[PBEsol on HSE06 geometries] diamond-cubic Ge in Fd-3m, Hg on Ge's site, at the measured lattice, charge 0, spin 1, about C3v symmetry, nucleus: Ge with 4 Ge at 2.44 to 2.46 Å, 4.01 Å from the atom with the most spin, mean of 6 alike (remark: the ground state is unsure; probably depends on the cell's size; sensitive to the k-mesh; the isotropic part lacks core polarization): isotropic component of the germanium-73 hyperfine tensor = -1.05 MHz, ⁷³Ge axial hyperfine parameter b (defined by A∥ = a + 2b) = -0.78 MHz